DFT results

BaP2O6 [P212121], neutral Ba vacancy, Ba-rich by r²SCAN => unrelaxed formation energy E<sub>f</sub> 13.38 eV, change in net magnetisation 2 Bohr magnetons
Ca<sub>2</sub>HfO<sub>4</sub> [Pbam], H<sub>i</sub> by HSE => ε(+1/-1) − E<sub>v</sub> 3.57 eV, E<sub>c</sub> − ε(+1/-1) 1.89 eV
SbP<sub>5</sub>O<sub>14</sub> [Pnma], Li<sub>i</sub>, at the chemical potential limit most favorable to the defect by r2SCAN with HSE06 band edges (remark: further charges may be stable) => defect formation energy with E<sub>F</sub> halfway between the VBM and CBM 0.43 eV
PdSe [P4<sub>2</sub>/mbc], H<sub>i</sub>, at the chemical potential limit most favorable to the defect by r2SCAN with HSE06 band edges => defect formation energy with E<sub>F</sub> halfway between the VBM and CBM 0.46 eV
monoclinic SrNb<sub>2</sub>O<sub>6</sub>, (0 0 1) slab, outermost layer 2 O, subsurface Sr, from the bulk band edges by HSE => IP 7.63 eV
ScGeSbO<sub>6</sub> [P4<sub>2</sub>nm], Al<sub>Ge</sub> by r2SCAN with HSE06 band edges (remark: further charges may be stable) => zero-phonon line for electron capture in charge state 0 3.09 eV, d<sub>FC</sub> (electron capture, initial charge state 0) 1.10 eV, avg. phonon energy (e⁻ capture at q = 0) 62 meV, Huang–Rhys factor (lower bound) for electron capture in the 0 charge state 17.7, classical ΔE<sub>b</sub> for nonradiative electron capture at charge 0 0.90 eV, peak photon energy emitted if electron capture by the 0 charge state is radiative 1.99 eV
TlBe<sub>2</sub>(BO<sub>3</sub>)F<sub>2</sub> [R32], (0001) slab, outermost layer half a layer of Tl, subsurface F by r²SCAN => computed surface band gap 4.78 eV
Zr<sub>x</sub>Ce<sub>1−x</sub>O<sub>2</sub> (x = 0.95) [P2<sub>1</sub>/c], random solid solution by r²SCAN => enthalpy of mixing 12.8 meV atom⁻¹, solid-solution interaction parameter W 0.807 eV per shared site, mass per unit volume 5.82 g cm⁻³, volume expansion relative to Vegard's rule 0.5 %
ordered Sc<sub>0.125</sub>Ga<sub>0.875</sub>N [Cm], N<sub>i</sub> by HSE => ε(+2/+1) − E<sub>v</sub> 1.17 eV, E<sub>c</sub> − ε(+2/+1) 2.21 eV, ε(+1/0) − E<sub>v</sub> 1.63 eV, E<sub>c</sub> − ε(+1/0) 1.75 eV, ε(0/-1) − E<sub>v</sub> 2.65 eV, E<sub>c</sub> − ε(0/-1) 0.73 eV
kesterite-type Cu<sub>2</sub>ZnGeSe<sub>4</sub>, (1 1 0) slab, outermost layer CuZnSe<sub>2</sub>, subsurface CuGeSe<sub>2</sub>, from the bulk band edges by r²SCAN => IP 5.58 eV
Y<sub>6</sub>C<sub>3</sub>Te<sub>2</sub> [C2/m], v<sub>Te</sub><sup>0</sup>, Te-rich growth conditions by r²SCAN => formation energy E<sub>f</sub> 3.53 eV
LiYW<sub>2</sub>O<sub>8</sub> [P2/c], (0 1 1) slab, outermost layer half a layer of Li<sub>2</sub>O<sub>2</sub>, subsurface O by r²SCAN => surface energy γ 0.57 J m⁻²